Computed values

orthorhombic Cs₂SrTa₂O₇ (Cmmm) was studied in r2SCAN+rVV10, where its calculated direct band gap equals 3.17 eV.
tetragonal Ba₃FeIrO₇ (I4mm) was studied in r2SCAN+U, where its calculated density equals 7.28 g cm⁻³ and its N(E_F) equals 0.258 per eV per atom.